Simulation summary

transition-state theory on HSE06-D3(BJ)//r2SCAN+rVV10 gives the etch step (*Si)(*SiH)2SiH + HF(g) → (*Si)(*SiH)2SiF + H2(g) (HF replacing H) on Si(110), with one H on each top Si atom (1.25 nm² cell) (remark: r2SCAN+rVV10 missed its lab check on barriers) a log₁₀[r(1 Torr, 25 °C)/s⁻¹] for reaction from the gas phase (r per free site) of -19.3, a log₁₀[r(1 Torr, 250 °C)/s⁻¹] for reaction from the gas phase (r per free site) of -9.6, a log₁₀[r(1 Torr, 600 °C)/s⁻¹] for reaction from the gas phase (r per free site) of -4.3 and a log10 of the elementary-step rate constant in s⁻¹ from the adsorbed state at T = 25 °C of -12.5.
transition-state theory on rev-vdW-DF2//r2SCAN+rVV10 predicts that the reaction O-HfCl3* + MeOH → O-HfCl2(OMe)* + HCl (co-reactant's ligand exchange; following O-H* + HfCl4 → O-HfCl3* + HCl; the grafted Hf is bonded to one O and one OH of the surface) on hydroxylated α-cristobalite SiO₂(101) with 4.9 single silanols per nm² (A = 1.63 nm² per surface cell) (remark: r2SCAN+rVV10 missed its lab check on barriers; the products lie above the transition state) has a log10 of the gas-surface reaction rate in s⁻¹ per free site at a reactant gas pressure of 1 Torr and 200 °C of 2.5, a log10 of the gas-surface reaction rate in s⁻¹ per free site at a reactant gas pressure of 1 Torr and 300 °C of 2.2, a log10 of the gas-surface reaction rate in s⁻¹ per free site at a reactant gas pressure of 1 Torr and 400 °C of 2.0, a log10 k_ads→TS (k in s⁻¹) at 100 °C of 1.2, a log10 k_ads→TS (k in s⁻¹) at 200 °C of 3.6 and a log10 k_ads→TS (k in s⁻¹) at 300 °C of 5.2.